First-principles data

PBEsol on rescaled r2SCAN geometries run on Ta4N3 (space group I4/mmm), carbon interstitial (C_i), p(CH4) = p(H2) = 1 bar, assuming no compound formation (remark: not checked against measurements; beyond the dilute limit, so only a formal value) finished: log10 of the equilibrium concentration of dissolved C in atoms per host atom at 100 °C = -1.4, log10 of the equilibrium concentration of dissolved C in atoms per host atom at 400 °C = 1.1, log10 of the equilibrium concentration of dissolved C in atoms per host atom at 800 °C = 2.5